| formula | space group | system | functional | density of states N(E) averaged over approximately E$_{F}$ ± 0.4 eV [states/eV per atom] |
|---|---|---|---|---|
| V4InAlC2 | P-6m2 | Ga substituting for In, 1 in 4 | GGA-PBEsol | 0.590 |
| TaC | No. 189 | - | HSE | 0.357 |